Computed values

Calculations on orthorhombic Zn2CoO3 (Cmc21, #36) with HSE06 yield a calculated minimum direct energy gap of 2.20 eV.